WMoSTe3 (P3m1), +2% biaxial strain in the (0001) plane
functional: rev-vdW-DF2
E(ε) − E(0): 9.619 meV per atom
average in-plane stress (tensile positive): 3.297 GPa